DFT results

IrP3 (110) (Im-3) with a NaCl (110) (Fm-3m) overlayer, lattice match 2 was studied in r2SCAN+rVV10, where its work per unit area to separate the interface into two free surfaces equals 0.781 J/m^2, its shortest interatomic distance across the interface equals 2.53 Å and its interface dipole potential equals -1.16 eV.

a film of ZrB2 (0001) (P6/mmm) on GaN (0001)A (P6_3mc) was studied in r2SCAN+rVV10 with HSE06 band edges (remark: this method failed a lab check: a barrier's change between two metals on one substrate), where its n-type Schottky barrier height equals 1.44 eV and its p-type Schottky barrier height equals 1.76 eV.

Within r2SCAN+rVV10, Fd-3m HfMo2(110) on R-3c LaAlO3(11-20) (remark: this method failed a lab check: work of separation) is found to have a work per unit area to separate the interface into two free surfaces of 2.51 J/m^2.

Pa2SnO2 (space group I4/mmm) was studied in DFT (r2SCAN), where its energy liberated by reaction with solid Al equals 0.31 eV per Al atom and its weight gain in the first step of aluminum uptake equals 4.4 %.

Within r2SCAN+rVV10 with HSE06 band edges, the La2O3 (0001) (P-3m1)/ZnO (0001)A (P6_3mc) heterojunction is found to have a VBM of La2O3 relative to ZnO of -0.153 eV and a CBM of La2O3 relative to ZnO of 2.60 eV.

NdN (100) (Fm-3m) with a ZnS (110) (F-43m) overlayer was studied in r2SCAN+rVV10, where its work per unit area to separate the interface into two free surfaces equals 0.936 J/m^2, its shortest interatomic distance across the interface equals 2.01 Å and its interface dipole potential equals 1.86 eV.

Within r2SCAN+rVV10 with HSE06 band edges, the SrF2 (111) (Fm-3m)/Sr2PdO3 (001) (Immm) heterojunction is found to have a VBM of SrF2 relative to Sr2PdO3 of -4.78 eV and a CBM of SrF2 relative to Sr2PdO3 of 2.26 eV.

YBiHf2O8 (space group P-1) was studied in DFT (r2SCAN), where its r2SCAN electronic dielectric constant equals 4.89.

ScZrTiOs3 (space group P3m1) was studied in DFT (r2SCAN), where its heat of formation equals -0.61 eV per atom.

Within r2SCAN+rVV10, PtAl (100) (P2_13) with a HfN (100) (Fm-3m) overlayer is found to have a work per unit area to separate the interface into two free surfaces of 2.69 J/m^2, a shortest interatomic distance across the interface of 2.63 Å and a contact potential difference Φ(HfN) − Φ(PtAl) of -2.20 eV.

NdPtAl3 (space group I4mm) (species: Mg, start: crystal) was studied in DFT (PBEsol), where its weight gain in the first step of magnesium uptake equals 11.6 %.

Within r2SCAN+rVV10, KMnF3 (111) (Pm-3m) with a Rb2Te (111) (Fm-3m) overlayer, lattice match 2 is found to have a work per unit area to separate the interface into two free surfaces of 0.970 J/m^2, a shortest interatomic distance across the interface of 2.68 Å and an interface dipole potential of -1.43 eV.

LuNiSb (110) (F-43m) with a MgO (100) (Fm-3m) overlayer was studied in r2SCAN+rVV10, where its work per unit area to separate the interface into two free surfaces equals 0.943 J/m^2, its shortest interatomic distance across the interface equals 2.30 Å and its interface dipole potential equals -1.58 eV.

ZnSiN2 (010) (Pna2_1) with a V2GaC (0001) (P6_3/mmc) overlayer, lattice match 2 was studied in r2SCAN+rVV10, where its shortest interatomic distance across the interface equals 1.91 Å and its interface dipole potential equals 0.522 eV.

Within r2SCAN+rVV10 with HSE06 band edges, the GaN (100) (F-43m)/RuTe2 (100) (Pa-3) heterojunction is found to have a VBM of GaN relative to RuTe2 of -1.43 eV and a CBM of GaN relative to RuTe2 of 0.870 eV.

TaVCr (space group P4_122) was studied in DFT (PBEsol), where its compression modulus equals 238 GPa.

Within r2SCAN+rVV10, Ta5(NH2)N8 (space group C2/m) (partner: Cu(001)) is found to have a r2SCAN+rVV10 work of adhesion W_ad with Cu(001) of 0.50 J/m^2, a r2SCAN+rVV10 wetting ratio with Cu(001) of 0.12 and a r2SCAN+rVV10 interfacial energy with Cu(001) of 2.22 J/m^2.

Within r2SCAN with HSE06 band edges, a Ca5Ge3/SiGe (001) Schottky contact is found to have an n-type Schottky barrier height of 0.518 eV and a p-type Schottky barrier height of 0.517 eV.

Within r2SCAN+rVV10 with HSE06 band edges, the SrCl2 (111) (Fm-3m)/BaMg2Sb2 (0001) (P-3m1) heterojunction, lattice match 2 is found to have a VBM of SrCl2 relative to BaMg2Sb2 of -4.55 eV and a CBM of SrCl2 relative to BaMg2Sb2 of 0.933 eV.

Within r2SCAN+rVV10 with HSE06 band edges, a film of Mo (100) (Im-3m) on Ba2PdF6 (100) (Cmce) (remark: this method failed a lab check: a barrier's change between two metals on one substrate) is found to have an n-type Schottky barrier height of 1.19 eV and a p-type Schottky barrier height of 2.83 eV.

a film of ZrRu (100) (Pm-3m) on BaS (100) (Fm-3m) was studied in r2SCAN+rVV10 with HSE06 band edges (remark: this method failed a lab check: a barrier's change between two metals on one substrate), where its n-type Schottky barrier height equals 0.341 eV and its p-type Schottky barrier height equals 2.72 eV.

Within DFT (r2SCAN), YHfZr7Al3 (space group P2_1/m) is found to have a calculated density of 6.34 g/cc, an energy above the convex hull of competing phases of 72 meV/atom, an atomization energy per atom of 5.33 eV per atom and a DOS at E_F of 0.92 per eV per atom.

CsS (011) (Immm) with a GdScO3 (001) (Pnma) overlayer was studied in r2SCAN+rVV10, where its work per unit area to separate the interface into two free surfaces equals 0.541 J/m^2, its shortest interatomic distance across the interface equals 2.66 Å and its interface dipole potential equals 2.69 eV.

Within r2SCAN+rVV10 with HSE06 band edges, a bilayer with SnSe2 on top of MgAl2S4 is found to have a CBM of SnSe2 relative to MgAl2S4 of -2.13 eV.

a film of Al (111) (Fm-3m) on CuI (111)B (F-43m), lattice match 4 was studied in r2SCAN+rVV10 with HSE06 band edges (remark: this method failed a lab check: a barrier's change between two metals on one substrate), where its n-type Schottky barrier height equals 1.59 eV and its p-type Schottky barrier height equals 0.966 eV.

P-3m1 HfSe2(0001) on C2/c Ta2O5(110) was studied in r2SCAN+rVV10 with HSE06 band edges, where its VBM of HfSe2 relative to Ta2O5 equals 0.859 eV and its CBM of HfSe2 relative to Ta2O5 equals -2.83 eV.

Within r2SCAN+rVV10 with HSE06 band edges, Fm-3m BaTe(100) on I4/mmm SrO2(001) is found to have a VBM of BaTe relative to SrO2 of 1.95 eV and a CBM of BaTe relative to SrO2 of -0.708 eV.

Within r2SCAN+rVV10 with HSE06 band edges, PtSe2 monolayer supported on W (111) (remark: the sheet didn't stay whole; this method failed a lab check: a barrier's change between two contacts, against spectra) is found to have an n-type Schottky barrier height of 1.57 eV and a p-type Schottky barrier height of 0.173 eV.

LaCuO2 (01-12) (R-3m) with a NaF (100) (Fm-3m) overlayer was studied in r2SCAN+rVV10, where its work per unit area to separate the interface into two free surfaces equals 0.533 J/m^2, its shortest interatomic distance across the interface equals 2.35 Å and its interface dipole potential equals -0.855 eV.

Si (111) (Fd-3m) with a ZrSe2 (0001) (P-3m1) overlayer was studied in r2SCAN+rVV10, where its shortest interatomic distance across the interface equals 2.37 Å.

Within r2SCAN with HSE06 band edges, a Ca3Au gate electrode on a-HfO2 (remark: a learned potential made the glass; doubtful) is found to have a p-type Schottky barrier height of 4.60 eV.

LaAlO3 (110) (Pm-3m) with an InP (110) (F-43m) overlayer was studied in r2SCAN+rVV10, where its work per unit area to separate the interface into two free surfaces equals 0.682 J/m^2, its shortest interatomic distance across the interface equals 1.69 Å and its interface dipole potential equals 0.934 eV.